{"formula": "the aqueous half-reaction [AsO2(HPO4)(OH)]²⁻ + 2 H⁺ + 2 e⁻ ⇌ [As(PO4)(OH)2]²⁻ + H2O", "case": "ligand, in any protonation state: phosphate", "xc": "r2SCAN-D4/SMD//B3LYP-D4 with no outer waters", "remark": "the same calculation in ωB97M-V/SMD missed its lab check; the method's mean absolute error on like measurements is 0.26 V", "standard reduction potential vs. SHE [V]": 0.39}
{"formula": "[WOF4(H2O)]⁻ + H⁺ + e⁻ ⇌ [WF4(OH)(H2O)]⁻ couple in water", "xc": "r2SCAN-D4/SMD//B3LYP-D4 with 12 explicit outer waters", "remark": "the method's mean absolute error on like measurements is 0.30 V", "standard reduction potential vs. SHE [V]": -0.93}
{"formula": "[TiF(OH)3(H2O)2](aq) + e⁻ ⇌ [TiF(OH)3(H2O)2]⁻(aq)", "xc": "r2SCAN-D4/SMD//B3LYP-D4 with 12 explicit outer waters", "remark": "the method's mean absolute error on like measurements is 0.30 V", "standard reduction potential vs. SHE [V]": -1.22}
{"formula": "the aqueous half-reaction [Cu(NO3)3(H2O)2]⁻ + e⁻ ⇌ [Cu(NO3)3]²⁻ + 2 H2O", "case": "ligand, in any protonation state: nitrate", "xc": "ωB97M-V/SMD//B3LYP-D4 with no outer waters and a literature proton hydration energy", "remark": "this method missed its lab check; the method's mean absolute error on like measurements is 0.49 V", "standard reduction potential vs. SHE [V]": 0.51}
{"formula": "aqueous half-reaction [Cu(C4H5NO4)(H2O)2] + e⁻ ⇌ [Cu(C4H5NO4)(H2O)]⁻ + H2O", "case": "ligand, in any protonation state: L-aspartate", "xc": "PBE0-D3(BJ)/SMD//B3LYP-D4 with 12 explicit outer waters", "remark": "the method's mean absolute error on like measurements is 0.19 V", "standard reduction potential vs. SHE [V]": -0.07}
{"formula": "[VCl5(H2O)](aq) + e⁻ ⇌ [VCl5(H2O)]⁻(aq)", "xc": "PBE0-D3(BJ)/SMD//B3LYP-D4 with no outer waters and a literature proton hydration energy", "remark": "the same calculation in ωB97M-V/SMD missed its lab check; the method's mean absolute error on like measurements is 0.38 V", "standard reduction potential vs. SHE [V]": 2.35}
{"formula": "the aqueous half-reaction [Ce(SO4)(H2O)7]²⁺ + e⁻ ⇌ [Ce(SO4)(H2O)7]⁺", "case": "ligand, in any protonation state: sulfate", "xc": "ωB97M-V/SMD//B3LYP-D4 with no outer waters and a literature proton hydration energy", "remark": "this method missed its lab check; the method's mean absolute error on like measurements is 0.49 V", "standard reduction potential vs. SHE [V]": 2.30}
{"formula": "one-electron reduction of aqueous [CuF(H2O)5]²⁺ to [CuF(H2O)5]⁺", "xc": "r2SCAN-D4/SMD//B3LYP-D4 with no outer waters and a literature proton hydration energy", "remark": "the same calculation in ωB97M-V/SMD missed its lab check; the method's mean absolute error on like measurements is 0.26 V", "standard reduction potential vs. SHE [V]": 2.28}
{"formula": "aqueous reduction half-cell reaction [WOF2(OH)(H2O)2] + H⁺ + e⁻ ⇌ [WF2(OH)2(H2O)2]", "xc": "PBE0-D3(BJ)/SMD//B3LYP-D4 with no outer waters", "remark": "the same calculation in ωB97M-V/SMD missed its lab check; the method's mean absolute error on like measurements is 0.38 V", "standard reduction potential vs. SHE [V]": -0.78}
{"formula": "aqueous [PtCl2(OH)2(H2O)2] + 2 e⁻ ⇌ [PtCl2(OH)2]²⁻ + 2 H2O", "xc": "ωB97M-V/SMD//B3LYP-D4 with 12 explicit outer waters", "remark": "the method's mean absolute error on like measurements is 0.19 V", "standard reduction potential vs. SHE [V]": 0.73}
{"formula": "the aqueous half-reaction [NiF(H2O)5]²⁺ + e⁻ ⇌ [NiF(H2O)5]⁺", "xc": "ωB97M-V/SMD//B3LYP-D4 with 12 explicit outer waters", "remark": "the method's mean absolute error on like measurements is 0.19 V; a species may have a lower form", "standard reduction potential vs. SHE [V]": 2.80}
{"formula": "aqueous half-reaction [WOF5(OH)]²⁻ + H⁺ + e⁻ ⇌ [WOF5]²⁻ + H2O", "xc": "ωB97M-V/SMD//B3LYP-D4 with 12 explicit outer waters", "remark": "the method's mean absolute error on like measurements is 0.19 V", "standard reduction potential vs. SHE [V]": 0.37}